## fluorite-type SiO2 in Fm-3m
DFT (PBEsol) results
relative energy E_rel (reference: P3121 structure): 1120 meV/atom